DFT results

DFT (r2SCAN) predicts that the (001) surface of TiIrGe (space group Pnma) (ending in Ti over Ge) has a surface energy per unit area of 2.2 J/m^2. r2SCAN with HSE06 band edges gives a substitutional C impurity at the O site in β-Mg2O7P2 (space group No. 12) (on the 2c site with fractional coordinates (0, 0, 0.5)) a full width at half maximum of the emission band at 300 K for hole capture at charge -2 of 0.83 eV. DFT (r2SCAN) predicts that Ni2Pt(1 0 0) (space group No. 12) (terminated by half a layer of Ni over NiPt) has a Ni magnetic moment (topmost sites, within atomic spheres) of 1.01 μB and a Pt magnetic moment (topmost sites, within atomic spheres) of 0.36 μB. r2SCAN+rVV10 with HSE06 band edges gives a Ga-on-Zn antisite defect in GaLa3Se7Zn (space group No. 173) a no-phonon line energy for hole trapping by the defect in charge state -1 of 1.31 eV, a Franck–Condon shift for hole capture at charge -1 of 0.46 eV, a ⟨ħω⟩ (h⁺ capture, initial q = -1) of 24 meV, a lower bound on the HR factor for hole capture at charge -1 of 18.7, a crossing-point barrier for nonradiative multiphonon hole capture by the center in charge state -1 of 0.40 eV and a free-to-bound emission peak (radiative hole capture, initial q = -1) of 0.86 eV. r2SCAN with HSE06 band edges gives Al on Sn's site in Ti3Sn7O20 (space group Cmmm) (site 2c at 0.5 0 0.5) (remark: further charges may be stable) a FWHM at 300 K of the luminescence from electron capture by a centre of charge 0 of 0.68 eV. r2SCAN+U gives a neutral In vacancy defect in h-InMnO3 (space group No. 185) (Wyckoff 4b, x = 1/3, y = 2/3, z = 0.26, under indium-rich conditions) a defect formation enthalpy ΔHf of 7.5 eV. DFT (r2SCAN) gives Ni21P6Sn2 (space group No. 225) a heat of formation of -0.4 eV atom⁻¹. r2SCAN with HSE06 band edges gives interstitial N in Zr3N4 (space group Pnma) (in equilibrium with the phases into which the crystal would decompose) (remark: further charges may be stable) a formation energy (EF = Eg/2) of 3.59 eV. r2SCAN with HSE06 band edges predicts that C on O's site in Bi2Pt2O7 (space group Fd-3m) (site 48f at 0.42 0.12 0.12) (remark: further charges may be stable) has a full width at half maximum of the emission band at 300 K for hole capture at charge -1 of 0.29 eV. r2SCAN+rVV10 predicts that Bi8Se3(0001) (space group No. 166) (terminated by Bi over Bi, Bi, Bi and Se) has an electron work function of 4.2 eV. DFT (r2SCAN) predicts that B2Mg2O5(1 0 -2) (space group No. 2) (terminated by O over O and Mg2B2O, from the bulk band edges) has an ionization potential of 6.8 eV. DFT (r2SCAN) gives the (10-14) surface of ZrNb3(PO4)6 (space group R3) (ending in Nb2O4 over O, from the bulk band edges) an ionization potential of 5.3 eV.